{"formula": "Zr₂O", "sg": "No. 164", "xc": "r2SCAN", "principal component of the electric field gradient at the zirconium site [×10²¹ V/m²]": 1.31, "EFG asymmetry parameter η at the Zr site": 0.00, "Zr quadrupolar coupling constant CQ (absolute value) [MHz]": 5.60, "highest nuclear quadrupole resonance frequency of zirconium [MHz]": 1.68, "principal component of the electric field gradient at the oxygen site [×10²¹ V/m²]": -1.52, "EFG asymmetry parameter η at the O site": 0.00}
{"formula": "Hf4IrAs", "sg": "P4/mcc", "xc": "r2SCAN", "principal component of the electric field gradient at the hafnium site [×10²¹ V/m²]": 10.8, "EFG asymmetry parameter η at the Hf site": 0.52, "Hf quadrupolar coupling constant CQ (absolute value) [MHz]": 877, "highest nuclear quadrupole resonance frequency of hafnium [MHz]": 183, "principal component of the electric field gradient at the arsenic site [×10²¹ V/m²]": 15.9, "EFG asymmetry parameter η at the As site": 0.00}
{"formula": "Co₂NiGe", "sg": "No. 139", "xc": "HSE06", "calculated electronic band gap [eV]": 0.00}
{"formula": "Sc₄PdAu₂Ga", "sg": "No. 166", "xc": "r2SCAN", "DOS(EF) (with SOC) [per eV per atom]": 0.57}